First-principles data

When monoclinic CuPt4Mo (space group No. 12) is calculated with DFT (r2SCAN), the first-neighbor distance r(Pt–Cu) is 2.69 angstrom and the first-neighbor distance r(Mo–Pt) is 2.74 angstrom.

When cubic GdKCs2Cl6 (space group No. 225) is calculated with r2SCAN+rVV10, the saturation magnetization is 0.24 T.

When monoclinic Y6C2NSe3 (space group No. 12) is calculated with DFT (r2SCAN), the stiffness coefficient c11 is 202 GPa, the stiffness coefficient c12 is 61.3 GPa, the stiffness coefficient c13 is 59.6 GPa, the stiffness coefficient c22 is 202 GPa, the stiffness coefficient c23 is 60.0 GPa and the stiffness coefficient c33 is 203 GPa.

We ran DFT (r2SCAN) on orthorhombic HfIn2TeO8 (space group No. 65) and found that its cell volume per atom is 12.5 Å³ per atom.